DFT results

With r²SCAN, we obtain for a (11-1)-oriented CaFeO<sub>6</sub>Si<sub>2</sub> surface (space group C2/c) a surface energy of 1.1 J/m2. Calculations on the (011) surface of PbGa2Te4 (space group Cccm) with r²SCAN+rVV10 yield a surface energy of 0.3 J/m2. Calculations on a (001)-oriented O<sub>5</sub>Ti<sub>2</sub>V surface (space group C2/c) with r²SCAN+U yield a surface energy of 1.5 J/m2. Calculations on a (110)-oriented BeMgP<sub>4</sub>Sn<sub>2</sub> surface (space group I-4) with r²SCAN+rVV10 yield a surface energy of 1.0 J/m2. With r²SCAN+rVV10, we obtain for the (032) surface of Li2ZnSnS4 (space group Pc) a surface energy of 0.6 J/m2. Calculations on a (112)-oriented dizirconium silicide surface (space group I4/mcm) with r²SCAN+rVV10 yield a surface energy of 2.4 J/m2. With r²SCAN+rVV10, we obtain for the (131) surface of Mg6Se5S (space group C2/m) a surface energy of 0.5 J/m2. Calculations on a (51-3)-oriented ISe<sub>4</sub>Te surface (space group C2/m) with r²SCAN+rVV10 (remark: perhaps lowered by a distortion) yield a surface energy of 0.2 J/m2. With r²SCAN+U, we obtain for a (101)-oriented MgMo<sub>2</sub>O<sub>4</sub> surface (space group Fd-3m) a surface energy of 1.8 J/m2. With r²SCAN+rVV10, we obtain for the (112) surface of SrPdIn2 (space group Cmcm) a surface energy of 0.9 J/m2. With r²SCAN, we obtain for the (112) surface of AgMnInTe3 (space group Cm) a surface energy of 0.3 J/m2. With r²SCAN, we obtain for a (130)-oriented Ge<sub>2</sub>Rb<sub>2</sub>S<sub>5</sub> surface (space group C2/c) a surface energy of 0.2 J/m2. Calculations on a (103)-oriented Ag<sub>2</sub>HgSiTe<sub>4</sub> surface (space group I-42m) with r²SCAN+rVV10 yield a surface energy of 0.4 J/m2. With r²SCAN+U, we obtain for a (001)-oriented Ca<sub>6</sub>MnO<sub>8</sub>Zn surface (space group P4/mmm) (remark: perhaps lowered by a distortion) a surface energy of 0.7 J/m2. With r²SCAN, we obtain for a (101)-oriented BaCs<sub>4</sub>I<sub>5</sub> surface (space group I4/m) a surface energy of 0.1 J/m2. Calculations on the Dy5AuTl4(111) surface (space group No. 123) with PBEsol yield a surface energy of 1.0 J/m2.